Computed values

CaCu6As2 in P4/mmm by revTPSS -> calculated band gap 0.0 eV
CrAu5 in C2/m by mTASK -> net magnetization 0.0 Bohr magnetons per atom
InAl4AsSb4 in Imm2 by r2SCAN meta-GGA -> theoretical density 4.464 g/cc, average nearest-neighbor distance 2.609 angstrom, a-axis lattice constant 4.365 angstrom, b-axis length 21.71 angstrom, c-axis length 6.159 angstrom, average In-site bond length (4 nearest neighbors) 2.747 angstrom
AlAsSiS in P3m1, biaxial ε_∥ = -0.5%, (0001) plane by r2SCAN+D3(BJ) -> effective mass of electrons 0.52 mₑ